TiNb₅Al₂C₄ (P3m1, trigonal) by HISS → density of states within about 0.4 eV of the Fermi level 0.222 states/eV per atom
Hf3TiS8 (P2) by DFT-HSE06 → calculated widest gap near the Fermi level 1.349 eV, calculated gap between filled and empty levels 1.349 eV